First-principles data

* RbVO2(SeO4)·3H2O (No. 4): HSE06 computed min. direct gap 4.62 eV, computed band gap in the presence of spin-orbit coupling 4.60 eV
* Tl2CePuS4 (P2/m): r2SCAN+rVV10 shifted to the HSE06 gap refractive index at 589 nm approximately along c* 2.43, refractive index for 589 nm light polarised at an angle of 42° to the b-axis 2.48, n (λ = 589 nm, E at 42° to a) 2.51
* Pt5In3 (No. 65): r2SCAN unscreened Drude plasma energy 4.83 eV, smallest principal value of unscreened ħω_p 3.54 eV, absorptance averaged over the solar spectrum in the opaque limit 41 %, luminous transmittance of a 10 nm thick film 18 %, width of the energy range where the principal components of Re ε differ in sign 0.00 eV, average imaginary part of the interband relative permittivity (800–2500 nm) 29
* Na2Ga2GeSe6 (No. 43): r2SCAN+rVV10 splitting of the top two valence bands 0.00 eV